Simulation summary

At the RPBE//r2SCAN+rVV10 level, the reaction Al(py)* + 3 F* → Al vacancy + AlF3(py)(g) (py = pyridine) at a top Al atom (originally bonded to 2 O and 2 F) on amorphous-phase Al2O3, θ(F) = 7.2 nm⁻² (surface area of 1.11 nm² per cell) (remark: not checked against measurements; one patch of a glass that a learned potential made; the surface is metastable, as it has a lower form) shows an energy change on desorption of the etch product of 1.18 eV.

According to r2SCAN+rVV10, the reaction Al(hfac)* + 2 F* → Al vacancy + AlF2(hfac)(g) at a top Al atom (originally bonded to 5 F) on a-AlF3 (surface area of 1.39 nm² per cell) (remark: not checked against measurements; one site of one small amorphous model) has an energy change on desorption of the etch product of 3.84 eV.